Within r2SCAN, orthorhombic Zr3Pd3Al2Ga (space group Amm2) (Amm2 ordering, 50% unlike pairs) is found to have a formation energy of -0.8 eV per atom.
Within vdW-DF-cx, orthorhombic BaPbHf2O6 (space group Pmm2) (remark: doubtful: it includes the strain energy of another functional's geometry) is found to have a formation energy of -3.2 eV per atom.
hexagonal TiCo7 (space group P-6m2) was studied in BLYP (remark: doubtful: it includes the strain energy of another functional's geometry), where its formation energy equals 0.0 eV per atom.
rhombohedral NaBe2Zn2P3 (space group R3m) (R3m ordering, 67% unlike pairs) was studied in PET-OMat-S+D3(BJ) (machine-learned potential), where its formation energy equals -0.3 eV per atom.
WMoRuCo5 (space group C2) was studied in r2SCAN, where its formation energy equals 0.1 eV per atom.
hexagonal Cr2TiW2N5 (space group P-6m2) (P-6m2 ordering, 0% unlike pairs) was studied in PBEsol, where its formation energy equals -0.8 eV per atom.
Within LDA, Pb2Zn2STe3 (space group C2/m) (remark: doubtful: it includes the strain energy of another functional's geometry) is found to have a formation energy of -0.2 eV per atom.
Within PBEsol, tetragonal YAg2Si2 (space group I4/mmm) is found to have a formation energy of -0.5 eV per atom.
Within r2SCAN, Hf2IrPtCu2Al2 (space group P-4m2) is found to have a formation energy of -0.8 eV per atom.
Within PET-OMAD-S (machine-learned potential), rhombohedral ordered Mg0.25Hg0.75S (space group R3m) is found to have a formation energy of -0.5 eV per atom.
trigonal ordered InTe0.5Se0.5 (space group P-3m1) was studied in rev-vdW-DF2, where its formation energy equals -0.4 eV per atom.
Within HSE06, cubic Cu6PbWSe8 (space group F-43m) is found to have a formation energy of -0.4 eV per atom.
Within SevenNet-l3i5 (machine-learned potential), orthorhombic Au2GaSn2 (space group Cmc2_1) is found to have a formation energy of -0.1 eV per atom.
tetragonal HfFeSi (space group P4/nmm) was studied in HSE06, where its formation energy equals -0.4 eV per atom.
Within HSE06, tetragonal Sr4ZnCdSi4O2S12 (space group P-4) is found to have a formation energy of -1.6 eV per atom.
beta-Ti3Au (space group Pm-3n) was studied in HSE06 (remark: doubtful: it includes the strain energy of another functional's geometry), where its formation energy equals -0.3 eV per atom.
orthorhombic ordered Sc0.6In0.4N (space group Immm) was studied in r2SCAN+SOC, where its formation energy equals -1.2 eV per atom.
Within HSE06, tetragonal Ta2AuNiCu2In2 (space group P-4m2) is found to have a formation energy of 0.1 eV per atom.
Ni5Al6 (space group Immm) was studied in optB88-vdW (remark: doubtful: it includes the strain energy of another functional's geometry), where its formation energy equals -0.6 eV per atom.
Within LAK, trigonal Hg3ZnS2Se2 (space group P3m1) (remark: doubtful: it includes the strain energy of another functional's geometry) is found to have a formation energy of -0.2 eV per atom.
Within PBEsol, rhombohedral Zr3O (space group R32) is found to have a formation energy of -1.5 eV per atom.
tetragonal V2CrFe9 (space group P4/mmm) was studied in PBEsol (remark: doubtful: it relaxed to a cell whose proportions differ from the given one's by over 8%), where its formation energy equals -0.1 eV per atom.
tetragonal Ta4V5 (space group I4/mmm) was studied in r2SCAN-L (remark: doubtful: it includes the strain energy of another functional's geometry), where its formation energy equals 0.0 eV per atom.
Within r2SCAN+D3(BJ), InPS2 (space group R-3m) (remark: doubtful: it includes the strain energy of another functional's geometry) is found to have a formation energy of -0.1 eV per atom.
Within PBEsol+D3(BJ), tetragonal LaAsSb (space group P4/nmm) (remark: doubtful: it includes the strain energy of another functional's geometry) is found to have a formation energy of -0.9 eV per atom.
Within PET-MAD-S 1.6 (machine-learned potential), trigonal B6NP4As (space group P3m1) is found to have a formation energy of -0.3 eV per atom.
Within RPA@r2SCAN, cubic PbS2 (lead(IV) sulfide) (space group Fm-3m) is found to have a formation energy of 0.2 eV per atom.
Within PET-OMat-S (machine-learned potential), trigonal Ba2SnTe3 (space group P-3m1) is found to have a formation energy of -1.3 eV per atom.
MoV2N (space group P4/nmm) was studied in r2SCAN+SOC, where its formation energy equals -0.4 eV per atom.
Within MACE-MPA-0 (machine-learned potential), ZnBeSeTe (space group P3m1) is found to have a formation energy of -0.5 eV per atom.
Within MACE-MPA-0 (machine-learned potential), trigonal Na2ThAs2 (space group P-3m1) is found to have a formation energy of -0.8 eV per atom.
monoclinic Fe7Si2O12 (space group C2/c) was studied in LDA, where its formation energy equals -1.8 eV per atom.